Calculated properties

| crystal | space group | functional | remark | formation energy [eV atom⁻¹] |
|---|---|---|---|---|
| Sc6YGaO12 | R-3 | r2SCAN+D3(BJ) | - | -3.7 |
| CN2Zr4 | I-4m2, No. 119 | SOGGA | - | -1.4 |
| Sc3Pd2Ga | P4/mmm | rev-vdW-DF2 | doubtful: it includes the strain energy of another functional's geometry | -0.8 |
| Bi4As2S3 | P-3m1 | LDA | - | -0.2 |
| CoIrSi4Ta2Zr2 | C222, No. 21 | HSE | doubtful | -0.6 |
| S2V3 | I4/mmm, No. 139 | HSE06+D3(BJ) | - | -0.9 |
| Hf2PtSi2 | Immm, No. 71 | GGA-PBEsol | - | -1.0 |
| FeNi3S4 | P-43m, No. 215 | optB88-vdW | - | -0.5 |
| BaZrAsPO8 | Cm | rev-vdW-DF2 | doubtful: it includes the strain energy of another functional's geometry | -2.6 |
| As2BaTi | P63/mmc, No. 194 | HSE | - | -1.1 |
| AlCuPt2 | I4/mmm, No. 139 | r²SCAN | - | -0.8 |
| CuV2O4 | Fd-3m | r²SCAN | not the ground state | -2.2 |